Calculated properties

| Formula | System | Functional | Remark | Core-level As 3d5/2 binding energy (from the vacuum level of the adsorbate-free surface, calibrated to one measured line) [eV] |
|---|---|---|---|---|
| clean InAs(110) | surface As atom (bonded to H and 3 In; 0.4 Å below the adsorbate-free surface's top heavy atom) beside the adsorbed product of the step H2O → OH* + H* (H2O dissociates at a bond to H), coverage 0.64 per nm² | r2SCAN ΔSCF on r2SCAN+rVV10 geometries | its lab check passed, but had no case like this; its calibration, in a metal, may not carry over; the product may have lower forms | 45.95 |
| clean GaAs(110) | surface As atom (bonded to 3 Ga, and to Zr of the adsorbate; 0.1 Å below the adsorbate-free surface's top heavy atom) beside intact adsorbed ZrCp(NMe2)3, coverage 0.74 per nm² | PBEsol ΔSCF on r2SCAN+rVV10 geometries | its lab check passed, but had no case like this; its calibration, in a metal, may not carry over | 45.43 |